## La2NiFeO6 in C2/m
DFT-r2SCAN results
mean spins with what they induce (Ni): 1.58 μB
mean spins with what they induce (Fe): 4.4 μB

## SrCa2Y in P4/mmm, no. 123
DFT-r2SCAN results
volume: 43.1 Å³/atom

## Au2P7 in C2/m, no. 12
DFT-r2SCAN results
formation energy: -0.08 eV/atom

## Pb(O2)Br2 in C2/m, no. 12
r2SCAN+rVV10 results
electron mass (at 3° from [10−1]): 16 m_e
electron mass (along b): 19 m_e
electron mass (at 6° from [101]): 44 m_e